Computed values

Compound	Space group	System	observed	Functional	Computed energy band gap [eV]
Au (111)	Im3̄m	d_slab = 13.1 Å	bulk Au (Fm-3m): band gap 0 eV (a metal, no gap)	PBE+SOC	0.0
SiSn (110)	F4̄3m	slab thickness 8.5 Å, H-passivated	-	HSE06@PBE	1.8
Ca-Sr compound Ca₃Sr	Pm3̄m	-	-	DFT-LDA	0.0
diamond cubic Si	Fd-3m	-	band gap 1.12 eV (cubic, 298 K)	HSEsol	1.1